## CeRuSi3 [I4mm]
DFT (r2SCAN) results
number of 5d electrons per cerium atom in filled states: 2.4
band center ε_5d − EF of occupied Ce states: -3.14 eV
number of 4f electrons per cerium atom in filled states: 1.1
band center ε_4f − EF of occupied Ce states: -0.57 eV
number of 4d electrons per ruthenium atom in filled states: 7.6
band center ε_4d − EF of occupied Ru states: -2.85 eV

## Al7Ga6 [C2/m]
DFT (r2SCAN) results
Ga 4s partial density of states at the Fermi level per eV per Ga atom: 0.11
Ga 4p partial density of states at the Fermi level per eV per Ga atom: 0.30
Al 3p partial density of states at the Fermi level per eV per Al atom: 0.23

## Fe2Rh3Zn [P4/mmm]
DFT (r2SCAN) results
Fe 3d partial density of states at the Fermi level per eV per Fe atom: 0.29
Rh 4d partial density of states at the Fermi level per eV per Rh atom: 0.13
Zn 3d partial density of states at the Fermi level per eV per Zn atom: 0.006

## Ag2Cr2MnS6 [C2/m]
DFT (r2SCAN) results
largest spin magnetic moment in an atom-centered sphere: 3.11 Bohr magnetons